Computed values

* monoclinic Hf3CN2 (space group C2/m, #12), -2% biaxial strain parallel to (001): DFT (PBEsol) DOS within ~0.4 eV of E_F 0.242 states/eV per atom, ΔE vs. the undeformed cell 20.27 meV/atom, average in-plane stress (tensile positive) -14.45 GPa
* trigonal Nb3VSe8 (space group P3m1, #156): DFT (PBE) DOS within ~0.4 eV of E_F 0.637 states/eV per atom, DOS spin polarization near E_F -6.78 %, largest atomic spin magnetic moment 1.222 μB
* hexagonal tungsten trisulphide (space group P6/mmm, #191): GFN1-xTB (tight binding) DOS within ~0.4 eV of E_F 0.304 states/eV per atom
* CaHf2W2S6 (space group P4/mmm): r2SCAN meta-GGA DOS within ~0.4 eV of E_F 0.266 states/eV per atom